Calculated properties

With r²SCAN with HSE06 band edges, we obtain for an O monovacancy (VO) in MgNa2O12Si5 (space group P2/c, No. 13) (Wyckoff position 4g (0.32, 0.02, 0.62), chemical potential limit giving the lowest defect formation energy) a formation energy with Fermi level in mid gap of 1.27 eV.
With r2SCAN, we obtain for a (0001) slab of Al2Pt3Sr (space group P6/mmm, No. 191) (terminated by half a layer of SrAl2, with 3 Pt beneath) an outer atoms move out from slab middle (Sr) of -0.34 Å and an outer atoms move out from slab middle (Al) of -0.14 Å.
Calculations on a dilute Al solute in Ti4Ni2O (space group Fd-3m) with r2SCAN (remark: it replaces Ti; with a chemical potential of -0.5 eV for the replaced atom) yield a heat of solution from its element of -0.91 eV.
With r²SCAN with HSE06 band edges, we obtain for Ni at the Rh position (NiRh) in HgRh2Se4 (space group Fd-3m, No. 227) a unpaired electrons (charge 0) of 1 and a unpaired electrons (charge -1) of 2.
Calculations on an O monovacancy (VO) in As2O5 (diarsenic pentoxide) (space group P212121, No. 19) (4a position with (x, y, z) = (0.1, 0.32, 0.54)) with DD-RSH-CAM yield a transition level above valence band (-1/-2) of 4.94 eV and a transition level below conduction band (-1/-2) of 0.97 eV.
With r²SCAN with HSE06 band edges, we obtain for a Cs monovacancy (VCs) in CCsLiN2 (space group P2/c, No. 13) (remark: further charges may be stable) a unpaired electrons (charge 0) of 1 and a unpaired electrons (charge -1) of 0.00.
Calculations on a neutral Cs monovacancy (VCs) in Br5CoCs3 (space group I4/mcm, No. 140) (Cs-rich environment, lattice site 8h, frac. coords 0.16 0.66 0) with r²SCAN+U+rVV10 yield a change of net moment of 0.9 μB.
With r²SCAN+rVV10, we obtain for a (110) slab of ordered MgTe0.75S0.25 (space group Pmn21, No. 31) (MgS-terminated, with MgTe beneath, from the bulk band edges) an electron affinity of 2.93 eV.